Calculated properties

At the LDA level, In₂Ga₅N₇ (No. 119) shows a conduction-band effective mass of 0.11 m_0.
At the mBJ level, Pb₂ZrHfO₆ (No. 123) (remark: doubtful) shows a conduction-band effective mass of 0.35 m_0.
According to LDA, LaY5Al2O12 (Cm) (+2.25% shear strain between [001] and [010]) has a conduction-band effective mass of 0.49 m_0.
At the PBEsol level, InPO₄ (No. 152) shows a conduction-band effective mass of 0.49 m_0.